1. MgCd3O4 (Pm, #6): r2SCAN density 5.810 g/cm³, mean distance to the nearest neighbour 2.084 Å, lattice constant a 5.625 Å, lattice constant b 3.502 Å, lattice constant c 6.173 Å, β of the conventional cell 90.30 °
2. Sn5Si2Ge (I-42m): PBEsol density 5.138 g/cm³, mean distance to the nearest neighbour 2.646 Å, lattice constant a 6.156 Å, lattice constant c 12.32 Å, mean distance from Ge to its 4 nearest neighbours 2.635 Å, mean distance from Sn to its 4 nearest neighbours 2.693 Å
3. Al3GaP4 (P-43m): PBE density 2.729 g/cm³, mean distance to the nearest neighbour 2.384 Å, lattice constant a 5.507 Å, mean distance from Al to its 4 nearest neighbours 2.382 Å, mean distance from Ga to its 4 nearest neighbours 2.392 Å
4. Ge3SnSi2N8 (Pm, #6): PBEsol density 4.832 g/cm³, mean distance to the nearest neighbour 1.799 Å, lattice constant a 8.034 Å, lattice constant b 3.078 Å, lattice constant c 8.061 Å, β of the conventional cell 119.5 °
5. rocksalt YbS (Fm-3m, #225): r2SCAN density 7.938 g/cm³; vs measured: density = 7.38 g/cm³
6. CuAu-I-type Ga2SbAs: PBEsol density 5.458 g/cm³, mean distance to the nearest neighbour 2.523 Å, mean distance from As to its 4 nearest neighbours 2.493 Å, mean distance from Sb to its 4 nearest neighbours 2.612 Å
7. Ga4Te3S (Cm, #8): r2SCAN+D3(BJ) density 5.100 g/cm³, mean distance to the nearest neighbour 2.490 Å, lattice constant a 16.80 Å, lattice constant b 3.967 Å, lattice constant c 6.833 Å, β of the conventional cell 97.11 °
8. SnGe3O8 (P2/m): PBE density 6.166 g/cm³, mean distance to the nearest neighbour 1.936 Å, lattice constant a 4.559 Å, lattice constant b 2.996 Å, lattice constant c 9.160 Å, β of the conventional cell 90.35 °
9. HfZrS2TeSe (C2): PBEsol density 4.711 g/cm³, mean distance to the nearest neighbour 2.469 Å, lattice constant a 8.318 Å, lattice constant b 10.67 Å, lattice constant c 8.585 Å, β of the conventional cell 90.23 °
10. Al3Cu (Pm-3m, #221): PBEsol density 4.065 g/cm³, mean distance to the nearest neighbour 2.753 Å, lattice constant a 3.893 Å, mean distance from Al to its 12 nearest neighbours 2.753 Å, mean distance from Cu to its 12 nearest neighbours 2.753 Å
11. Sn4S6TeSe (Pm, #6): PBE+D3(BJ) density 4.990 g/cm³, mean distance to the nearest neighbour 2.626 Å, lattice constant a 6.501 Å, lattice constant b 3.706 Å, lattice constant c 12.07 Å, β of the conventional cell 91.07 °
12. Li3PSeS3 (Cm, #8): LDA density 2.477 g/cm³, mean distance to the nearest neighbour 2.186 Å, lattice constant a 7.855 Å, lattice constant b 7.849 Å, lattice constant c 6.266 Å, β of the conventional cell 128.0 °